{"formula": "O vacancy plus H close to the interface between monoclinic-phase HfO2(001) and amorphous SiO2", "case": "m-HfO2 side of interface 1, defect-interface separation 5.9 Å", "xc": "r²SCAN", "remark": "one site in one model; the passivant doesn't stay bonded at the defect; its depth differs with its charge; not checked against measurements", "binding energy (positive if bound) relative to interstitial H 4.7 Å into the monoclinic HfO2 (Fermi level at the VBM of monoclinic HfO2) [eV]": -0.16}